Simulation summary

Ag2Ca2MnNi7 (Pm, #6) was studied in MS-PBEl, where its DOS within ~0.4 eV of E_F equals 0.928 states/eV per atom, its near-E_F spin polarization equals -31.28 % and its maximum atom-resolved spin moment equals 3.785 μB.
Ti5Al11 (P4mm) (+1.2% uniaxial strain along [110]) was studied in BEEF-vdW, where its DOS within ~0.4 eV of E_F equals 0.492 states/eV per atom, its strain-induced change in total energy equals 1.350 meV atom⁻¹ and its uniaxial tensile stress (negative in compression) equals 2.404 GPa.
Ga2Al6P6BiSb (Cm) (at 0.5 GPa) was studied in TM (remark: doubtful: the average over energy may be far from the value at the Fermi level itself, and can even change the other way), where its DOS within ~0.4 eV of E_F equals 0.102 states/eV per atom.
Cu12NbTi2 (I4/m, #87) (at 10 GPa) was studied in HSE06, where its DOS within ~0.4 eV of E_F equals 0.425 states/eV per atom.
Within r²SCAN, Ge4HfNb4Ti2Zr (Amm2, #38) (+2% uniaxial strain along [100], other dimensions held) is found to have a DOS within ~0.4 eV of E_F of 0.548 states/eV per atom, a strain-induced change in total energy of 6.417 meV atom⁻¹ and a uniaxial tensile stress (negative in compression) of 5.779 GPa.
Re2SSeTe2 (P3m1, #156) was studied in r2SCAN+rVV10, where its DOS within ~0.4 eV of E_F equals 0.816 states/eV per atom.
Sn3Se4 (Pbam) was studied in PBEsol, where its DOS within ~0.4 eV of E_F equals 0.160 states/eV per atom.
Ge3Zr5 (P6_3/mcm, #193) (+2% biaxial strain in the (0001) plane) was studied in PBEsol, where its DOS within ~0.4 eV of E_F equals 0.535 states/eV per atom, its strain-induced change in total energy equals 15.02 meV atom⁻¹ and its mean in-plane stress (negative in compression) equals 6.153 GPa.
Within PBEsol, C12SiSn (R3m, #160) is found to have a DOS within ~0.4 eV of E_F of 0.099 states/eV per atom.
Within PBEsol, Al6TaTi (Cmme, #67) (at 8 GPa) is found to have a DOS within ~0.4 eV of E_F of 0.292 states/eV per atom.
Within r2SCAN+D3(BJ)-ATM, AgPdTi8Zn2 (I4/mmm, #139) (-1% uniaxial strain along [001]) is found to have a DOS within ~0.4 eV of E_F of 0.652 states/eV per atom, a strain-induced change in total energy of 0.314 meV atom⁻¹ and a uniaxial tensile stress (negative in compression) of -0.574 GPa.
Cu2FeNiZr8 (P422, #89) (+1.8% shear strain between [001] and [110]) was studied in BEEF-vdW, where its DOS within ~0.4 eV of E_F equals 1.260 states/eV per atom.